Simulation summary

According to HSE06 + Boltzmann transport with a constant mean free path, ZrTi2H4 (space group Fd-3m) (r2SCAN structure) (remark: the same calculation in r2SCAN missed its lab check; its Fermi surface is small, so slight doping could change this greatly; this method found a gap on its coarse mesh, which may be false) has a Hall carrier concentration nH at 295 K (from the magnitude of the mean RH) of 0.813 ×10²² cm⁻³ and a ratio of Hall mobility to mean free path (in nm) at 295 K of 0.119 cm²/(V s).

According to PBEsol + Boltzmann transport with a constant mean free path, AuTe2Cl (space group Cmcm) (r2SCAN-relaxed structure, a < c < b) (remark: the same calculation in r2SCAN missed its lab check; without dispersion, so weakly bound layers or chains may lie too far apart; its Fermi surface is small, so slight doping could change this greatly; so anisotropic that a polycrystal's value can lie far from the mean; numerically unsure, as it hardly conducts in one direction) has a Hall carrier concentration nH at 295 K (from the magnitude of the mean RH) of 0.0420 ×10²² cm⁻³.

According to PBEsol + Boltzmann transport with a constant mean free path, cubic nickel diarsenide (cell and coordinates from the r²SCAN meta-GGA) (remark: the same calculation in r2SCAN missed its lab check) has a Hall carrier concentration nH at 295 K (from the magnitude of the mean RH) of 0.717 ×10²² cm⁻³ and a ratio of Hall mobility to mean free path (in nm) at 295 K of 3.13 cm²/(V s).

According to r2SCAN + Boltzmann transport with a constant mean free path, ZrCuSi2 (space group P4/nmm) (cell and coordinates from the r²SCAN meta-GGA) (remark: this method missed its lab check) has a Hall carrier concentration nH at 295 K (from the magnitude of the mean RH) of 1.27 ×10²² cm⁻³ and a ratio of Hall mobility to mean free path (in nm) at 295 K of 3.19 cm²/(V s).

At the LAK + Boltzmann transport with a constant mean free path level, La2Ni2Zn (space group Immm) (r2SCAN structure, axes a < b < c) (remark: the same calculation in r2SCAN missed its lab check) shows a Hall carrier concentration nH at 295 K (from the magnitude of the mean RH) of 7.75 ×10²² cm⁻³ and a ratio of Hall mobility to mean free path (in nm) at 295 K of 0.477 cm²/(V s).

At the LAK + Boltzmann transport with a constant mean free path level, LiRhAl2 (space group Fm-3m) (cell and coordinates from the r²SCAN meta-GGA) (remark: the same calculation in r2SCAN missed its lab check) shows a Hall carrier concentration nH at 295 K (from the magnitude of the mean RH) of 10.5 ×10²² cm⁻³ and a ratio of Hall mobility to mean free path (in nm) at 295 K of 0.709 cm²/(V s).

At the r2SCAN + Boltzmann transport with a constant mean free path level, Pt5Ga3 (space group Cmmm) (r2SCAN structure, axes c < a < b) (remark: this method missed its lab check; the lattice has imaginary phonons at 295 K in one or more functionals; so anisotropic that a polycrystal's value can lie far from the mean) shows a Hall carrier concentration nH at 295 K (from the magnitude of the mean RH) of 2.19 ×10²² cm⁻³ and a ratio of Hall mobility to mean free path (in nm) at 295 K of 1.96 cm²/(V s).

According to HSE06 + Boltzmann transport with a constant mean free path, LaAlGe (space group I41md) (r2SCAN structure) (remark: the same calculation in r2SCAN missed its lab check; its Fermi surface is small, so slight doping could change this greatly; this method found a gap on its coarse mesh, which may be false) has a Hall carrier concentration nH at 295 K (from the magnitude of the mean RH) of 0.285 ×10²² cm⁻³ and a ratio of Hall mobility to mean free path (in nm) at 295 K of 1.42 cm²/(V s).

At the r2SCAN + SOC + Boltzmann transport with a constant mean free path level, fcc lanthanum metal (cell and coordinates from the r²SCAN meta-GGA) (remark: the same calculation in r2SCAN missed its lab check; the structure isn't fully relaxed; the lattice has imaginary phonons at 295 K in one or more functionals) shows a Hall carrier concentration nH at 295 K (from the magnitude of the mean RH) of 102 ×10²² cm⁻³ and a ratio of Hall mobility to mean free path (in nm) at 295 K of 0.0755 cm²/(V s).

At the r2SCAN + Boltzmann transport with a constant mean free path level, NaTl (space group Fd-3m) (r2SCAN structure) (remark: this method missed its lab check; the lattice has imaginary phonons at 295 K in one or more functionals) shows a Hall carrier concentration nH at 295 K (from the magnitude of the mean RH) of 0.724 ×10²² cm⁻³ and a ratio of Hall mobility to mean free path (in nm) at 295 K of 2.97 cm²/(V s).

According to LAK + Boltzmann transport with a constant mean free path, enargite-type Cu3SbS4 (r2SCAN-relaxed structure, c < b < a) (remark: the same calculation in r2SCAN missed its lab check; its Fermi surface is small, so slight doping could change this greatly; it has a gap, or nearly one, in some functional, so may be no metal) has a Hall carrier concentration nH at 295 K (from the magnitude of the mean RH) of 0.000865 ×10²² cm⁻³ and a ratio of Hall mobility to mean free path (in nm) at 295 K of 16.7 cm²/(V s).

According to r2SCAN + Boltzmann transport with a constant mean free path, CrB-type zirconium monosilicide (DFT-r2SCAN optimised structure, c0 < a0 < b0) (remark: this method missed its lab check) has a Hall carrier concentration nH at 295 K (from the magnitude of the mean RH) of 0.618 ×10²² cm⁻³ and a ratio of Hall mobility to mean free path (in nm) at 295 K of 4.34 cm²/(V s).

According to HSE06 + Boltzmann transport with a constant mean free path, rock-salt LuTe (space group Fm-3m) (r2SCAN structure) (remark: the same calculation in r2SCAN missed its lab check; without dispersion, so weakly bound layers or chains may lie too far apart; the lattice has imaginary phonons at 295 K in one or more functionals) has a Hall carrier concentration nH at 295 K (from the magnitude of the mean RH) of 2.39 ×10²² cm⁻³ and a ratio of Hall mobility to mean free path (in nm) at 295 K of 2.28 cm²/(V s).

At the HSE06 + Boltzmann transport with a constant mean free path level, Sr3Ge2N2 (space group P2_1/m) (r2SCAN-optimized geometry with lattice parameters b < a < c) (remark: the same calculation in r2SCAN missed its lab check; so anisotropic that a polycrystal's value can lie far from the mean; numerically unsure, as it hardly conducts in one direction) shows a Hall carrier concentration nH at 295 K (from the magnitude of the mean RH) of 12.2 ×10²² cm⁻³.

According to HSE06 + Boltzmann transport with a constant mean free path, NaSn5 (space group P-42_1m) (cell and coordinates from the r²SCAN meta-GGA) (remark: the same calculation in r2SCAN missed its lab check; so anisotropic that a polycrystal's value can lie far from the mean) has a Hall carrier concentration nH at 295 K (from the magnitude of the mean RH) of 0.281 ×10²² cm⁻³ and a ratio of Hall mobility to mean free path (in nm) at 295 K of 7.24 cm²/(V s).

At the LAK + Boltzmann transport with a constant mean free path level, Cr2B (space group I4/mcm) (r2SCAN structure) (remark: the same calculation in r2SCAN missed its lab check; the lattice has imaginary phonons at 295 K in one or more functionals; so anisotropic that a polycrystal's value can lie far from the mean) shows a Hall carrier concentration nH at 295 K (from the magnitude of the mean RH) of 2.75 ×10²² cm⁻³ and a ratio of Hall mobility to mean free path (in nm) at 295 K of 2.35 cm²/(V s).

At the r2SCAN + SOC + Boltzmann transport with a constant mean free path level, LaNi4Si (space group Cmmm) (r2SCAN structure, axes c < a < b) (remark: the same calculation in r2SCAN missed its lab check) shows a Hall carrier concentration nH at 295 K (from the magnitude of the mean RH) of 6.10 ×10²² cm⁻³ and a ratio of Hall mobility to mean free path (in nm) at 295 K of 0.813 cm²/(V s).

According to LAK + Boltzmann transport with a constant mean free path, rock salt hafnium(III) nitride (cell and coordinates from the r²SCAN meta-GGA) (remark: the same calculation in r2SCAN missed its lab check) has a Hall carrier concentration nH at 295 K (from the magnitude of the mean RH) of 5.31 ×10²² cm⁻³ and a ratio of Hall mobility to mean free path (in nm) at 295 K of 1.78 cm²/(V s).

At the LAK + Boltzmann transport with a constant mean free path level, Y3Tl5 (space group Cmcm) (r2SCAN structure, axes b < a < c) (remark: the same calculation in r2SCAN missed its lab check) shows a Hall carrier concentration nH at 295 K (from the magnitude of the mean RH) of 2.05 ×10²² cm⁻³ and a ratio of Hall mobility to mean free path (in nm) at 295 K of 1.29 cm²/(V s).

According to r2SCAN + Boltzmann transport with a constant mean free path, Ni2VAl (space group Fm-3m) (cell and coordinates from the r²SCAN meta-GGA) (remark: this method missed its lab check; the lattice has imaginary phonons at 295 K in one or more functionals) has a Hall carrier concentration nH at 295 K (from the magnitude of the mean RH) of 2.73 ×10²² cm⁻³ and a ratio of Hall mobility to mean free path (in nm) at 295 K of 2.05 cm²/(V s).

According to LAK + Boltzmann transport with a constant mean free path, Pd5CdAs (space group P4/mmm) (cell and coordinates from the r²SCAN meta-GGA) (remark: the same calculation in r2SCAN missed its lab check) has a Hall carrier concentration nH at 295 K (from the magnitude of the mean RH) of 2.54 ×10²² cm⁻³ and a ratio of Hall mobility to mean free path (in nm) at 295 K of 1.60 cm²/(V s).

According to r2SCAN + Boltzmann transport with a constant mean free path, Rh3InPbS2 (space group R-3m) (cell and coordinates from the r²SCAN meta-GGA) (remark: this method missed its lab check; the bands' parts of the mean Hall coefficient nearly cancel, so unequal scattering could change even its sign; so anisotropic that a polycrystal's value can lie far from the mean) has a Hall carrier concentration nH at 295 K (from the magnitude of the mean RH) of 0.667 ×10²² cm⁻³ and a ratio of Hall mobility to mean free path (in nm) at 295 K of 1.98 cm²/(V s).

According to PBEsol + Boltzmann transport with a constant mean free path, CaNi2Si2 (space group I4/mmm) (cell and coordinates from the r²SCAN meta-GGA) (remark: the same calculation in r2SCAN missed its lab check) has a Hall carrier concentration nH at 295 K (from the magnitude of the mean RH) of 14.0 ×10²² cm⁻³ and a ratio of Hall mobility to mean free path (in nm) at 295 K of 0.475 cm²/(V s).

At the r2SCAN + SOC + Boltzmann transport with a constant mean free path level, L12 Pt3Ga (cell and coordinates from the r²SCAN meta-GGA) (remark: the same calculation in r2SCAN missed its lab check; the lattice has imaginary phonons at 295 K in one or more functionals) shows a Hall carrier concentration nH at 295 K (from the magnitude of the mean RH) of 3.97 ×10²² cm⁻³ and a ratio of Hall mobility to mean free path (in nm) at 295 K of 1.17 cm²/(V s).

According to r2SCAN + SOC + Boltzmann transport with a constant mean free path, WC-type niobium(III) nitride (cell and coordinates from the r²SCAN meta-GGA) (remark: the same calculation in r2SCAN missed its lab check) has a Hall carrier concentration nH at 295 K (from the magnitude of the mean RH) of 0.124 ×10²² cm⁻³ and a ratio of Hall mobility to mean free path (in nm) at 295 K of 5.37 cm²/(V s).

According to PBEsol + Boltzmann transport with a constant mean free path, NaPt3B (space group P6/mmm) (r2SCAN structure) (remark: the same calculation in r2SCAN missed its lab check) has a Hall carrier concentration nH at 295 K (from the magnitude of the mean RH) of 11.5 ×10²² cm⁻³ and a ratio of Hall mobility to mean free path (in nm) at 295 K of 0.419 cm²/(V s).

According to PBEsol + Boltzmann transport with a constant mean free path, AuTlSb (space group Pna2_1) (DFT-r2SCAN optimised structure, c0 < a0 < b0) (remark: the same calculation in r2SCAN missed its lab check; without dispersion, so weakly bound layers or chains may lie too far apart; so anisotropic that a polycrystal's value can lie far from the mean) has a Hall carrier concentration nH at 295 K (from the magnitude of the mean RH) of 0.378 ×10²² cm⁻³ and a ratio of Hall mobility to mean free path (in nm) at 295 K of 2.95 cm²/(V s).

At the HSE06 + Boltzmann transport with a constant mean free path level, 9R Li (space group R-3m) (r2SCAN structure) (remark: the same calculation in r2SCAN missed its lab check) shows a Hall carrier concentration nH at 295 K (from the magnitude of the mean RH) of 6.02 ×10²² cm⁻³ and a ratio of Hall mobility to mean free path (in nm) at 295 K of 1.05 cm²/(V s).

According to HSE06 + Boltzmann transport with a constant mean free path, Zr2NiAs2 (space group P6_3/mmc) (cell and coordinates from the r²SCAN meta-GGA) (remark: the same calculation in r2SCAN missed its lab check) has a Hall carrier concentration nH at 295 K (from the magnitude of the mean RH) of 0.224 ×10²² cm⁻³ and a ratio of Hall mobility to mean free path (in nm) at 295 K of 6.25 cm²/(V s).

According to HSE06 + Boltzmann transport with a constant mean free path, TiNiGe (space group Pnma) (r2SCAN-optimized geometry with lattice parameters b < a < c) (remark: the same calculation in r2SCAN missed its lab check; its Fermi surface is small, so slight doping could change this greatly; so anisotropic that a polycrystal's value can lie far from the mean) has a Hall carrier concentration nH at 295 K (from the magnitude of the mean RH) of 0.231 ×10²² cm⁻³ and a ratio of Hall mobility to mean free path (in nm) at 295 K of 1.69 cm²/(V s).

According to PBEsol + Boltzmann transport with a constant mean free path, LiIr (space group P-6m2) (cell and coordinates from the r²SCAN meta-GGA) (remark: the same calculation in r2SCAN missed its lab check; so anisotropic that a polycrystal's value can lie far from the mean; numerically unsure, as it hardly conducts in one direction) has a Hall carrier concentration nH at 295 K (from the magnitude of the mean RH) of 5.69 ×10²² cm⁻³.

At the PBEsol + Boltzmann transport with a constant mean free path level, Ti6Si2B (space group P-62m) (cell and coordinates from the r²SCAN meta-GGA) (remark: the same calculation in r2SCAN missed its lab check; so anisotropic that a polycrystal's value can lie far from the mean) shows a Hall carrier concentration nH at 295 K (from the magnitude of the mean RH) of 1.48 ×10²² cm⁻³.